First-principles data

r2SCAN run on tetragonal Sn₄Au₃AgCa₂ [P4̄m2] finished: ⟨q_Bader⟩(Ca) = 1.47 e, ⟨q_Bader⟩(Ag) = -0.37 e, ⟨q_Bader⟩(Au) = -1.12 e, ⟨q_Bader⟩(Sn) = 0.20 e
r2SCAN run on Ti3Ru5P4 [Pm] finished: ⟨q_Bader⟩(Ti) = 1.49 e, ⟨q_Bader⟩(Ru) = -0.30 e, ⟨q_Bader⟩(P) = -0.73 e
r2SCAN run on orthorhombic TaZrB₃ [Cmcm] finished: ⟨q_Bader⟩(Zr) = 1.67 e, ⟨q_Bader⟩(Ta) = 1.14 e, ⟨q_Bader⟩(B) = -0.94 e
r2SCAN run on tetragonal Ga₈RhY₂ [P4/mmm] finished: ⟨q_Bader⟩(Y) = 1.50 e, ⟨q_Bader⟩(Rh) = -1.08 e, ⟨q_Bader⟩(Ga) = -0.24 e
r2SCAN run on monoclinic Zn₄Mg₂Ba₃ [C2/m] finished: ⟨q_Bader⟩(Ba) = 1.10 e, ⟨q_Bader⟩(Mg) = 0.96 e, ⟨q_Bader⟩(Zn) = -1.30 e
r2SCAN run on monoclinic PbTlBa₂ [P2₁/m] finished: ⟨q_Bader⟩(Ba) = 1.20 e, ⟨q_Bader⟩(Tl) = -1.02 e, ⟨q_Bader⟩(Pb) = -1.38 e
r2SCAN run on tetragonal Zn₂CuLa₃ [P4/mmm] finished: ⟨q_Bader⟩(La) = 1.15 e, ⟨q_Bader⟩(Cu) = -1.25 e, ⟨q_Bader⟩(Zn) = -1.10 e
r2SCAN run on monoclinic AmCs₅O₆ [C2/m] finished: ⟨q_Bader⟩(Cs) = 0.83 e, ⟨q_Bader⟩(Am) = 2.54 e, ⟨q_Bader⟩(O) = -1.11 e
r2SCAN run on tetragonal SnIn₅Sr₂ [I4mm] finished: ⟨q_Bader⟩(Sr) = 1.35 e, ⟨q_Bader⟩(In) = -0.36 e, ⟨q_Bader⟩(Sn) = -0.89 e
r2SCAN run on orthorhombic Ho₂BaO₄ [Pnma] finished: ⟨q_Bader⟩(Ba) = 1.51 e, ⟨q_Bader⟩(Ho) = 2.15 e, ⟨q_Bader⟩(O) = -1.45 e
r2SCAN run on orthorhombic Ni₈La₂P [Amm2] finished: ⟨q_Bader⟩(La) = 1.46 e, ⟨q_Bader⟩(Ni) = -0.27 e, ⟨q_Bader⟩(P) = -0.73 e
r2SCAN run on rhombohedral Ga₂Zn₁₅Sr₂ [R3̄m] finished: ⟨q_Bader⟩(Sr) = 1.29 e, ⟨q_Bader⟩(Zn) = -0.14 e, ⟨q_Bader⟩(Ga) = -0.22 e
r2SCAN run on YbGa5 [I4/mmm] finished: ⟨q_Bader⟩(Yb) = 1.38 e, ⟨q_Bader⟩(Ga) = -0.28 e
r2SCAN run on trigonal CuPtRh [P3m1] finished: ⟨q_Bader⟩(Rh) = 0.00 e, ⟨q_Bader⟩(Pt) = -0.29 e, ⟨q_Bader⟩(Cu) = 0.29 e
r2SCAN run on tetragonal Co₄Lu₅Ge₁₀ [P4/mbm] finished: ⟨q_Bader⟩(Lu) = 1.63 e, ⟨q_Bader⟩(Co) = -0.55 e, ⟨q_Bader⟩(Ge) = -0.59 e
r2SCAN run on tetragonal PdFeYSi₂ [I4̄m2] finished: ⟨q_Bader⟩(Y) = 1.75 e, ⟨q_Bader⟩(Fe) = -0.03 e, ⟨q_Bader⟩(Pd) = -1.12 e, ⟨q_Bader⟩(Si) = -0.30 e